Calculated properties

[rev-vdW-DF2] monoclinic MoReSe4 in Cm, no. 8: enthalpy of formation = -0.40 eV per atom
[DFT-LDA] orthorhombic Co4IrPtCu4Al6 in Fmm2, no. 42 (remark: doubtful: it includes the strain energy of another functional's geometry): enthalpy of formation = -0.42 eV per atom
[DFT (PBEsol)] tetragonal Hg5SeTe4 in I-4, no. 82: enthalpy of formation = -0.13 eV per atom
[r²SCAN+rVV10] CrGaSe3 in Cmc21: enthalpy of formation = -0.77 eV per atom
[rev-vdW-DF2] monoclinic PtTa2S2Se4 in C2/m, no. 12, free-standing 2D crystal, 1 ML: enthalpy of formation = -0.70 eV per atom
[rVV10] monoclinic Hf2TaSn2Se10 in C2/m, no. 12, free-standing 2D crystal, 1 ML: enthalpy of formation = -0.65 eV per atom
[HSE06 hybrid DFT] cubic Zr3ScCo8Al4 in Pm-3m, no. 221 (remark: doubtful): enthalpy of formation = -0.48 eV per atom
[DFT (PBEsol)] monoclinic VMo2 in C2/m, no. 12: enthalpy of formation = -0.12 eV per atom
[r2SCAN meta-GGA] hexagonal Ti5Ru in P63/mmc, no. 194: enthalpy of formation = -0.18 eV per atom
[optB86b-vdW] monoclinic PtAgO2 in C2/m, no. 12 (remark: doubtful: it includes the strain energy of another functional's geometry): enthalpy of formation = -0.45 eV per atom
[r²SCAN+D4] orthorhombic Ca3Cd4 in Immm, no. 71 (remark: doubtful: it includes the strain energy of another functional's geometry): enthalpy of formation = -0.31 eV per atom
[DFT-LDA] CoNiB in Fdd2 (remark: doubtful: it includes the strain energy of another functional's geometry): enthalpy of formation = -0.27 eV per atom
[WC] monoclinic MnNi4Si4Ge2 in C2, no. 5 (remark: doubtful: it includes the strain energy of another functional's geometry): enthalpy of formation = -0.20 eV per atom
[DFT-LDA] orthorhombic HfPtSi in Pnma, no. 62: enthalpy of formation = -1.20 eV per atom
[DFT (PBEsol)] Ag5Cu in Amm2: enthalpy of formation = 0.06 eV per atom
[r2SCAN meta-GGA] monoclinic Ag8Cu in C2/m, no. 12: enthalpy of formation = 0.04 eV per atom
[HSE06 hybrid DFT] hexagonal VCoSi in P63mc, no. 186 (remark: doubtful: it includes the strain energy of another functional's geometry): enthalpy of formation = -0.38 eV per atom
[r2SCAN meta-GGA] hexagonal SnZnSeTe in P63mc, no. 186, free-standing 2D crystal, 1 ML (remark: doubtful: it includes the strain energy of another functional's geometry): enthalpy of formation = -0.40 eV per atom
[SevenNet-0 (machine-learned potential)] monoclinic HfMo2Ti2S5Se5 in Cm, no. 8 (remark: doubtful: it includes the strain energy of another functional's geometry): enthalpy of formation = -1.02 eV per atom
[MACE-MPA-0 (machine-learned potential)] orthorhombic Zr3Co3ZnHg2 in Amm2, no. 38: enthalpy of formation = -0.20 eV per atom
[r²SCAN+SOC] monoclinic InAlGaP2As in C2, no. 5: enthalpy of formation = -0.51 eV per atom
[DFT (PBEsol)] orthorhombic Ca2MgTe2S in Immm, no. 71: enthalpy of formation = -1.50 eV per atom
[r²SCAN+SOC] tetragonal Ca3Ag2Zn in P4/mmm, no. 123: enthalpy of formation = -0.26 eV per atom
[PET-MAD-S 1.6 (machine-learned potential)] BaAlSiF in P4/nmm: enthalpy of formation = -1.83 eV per atom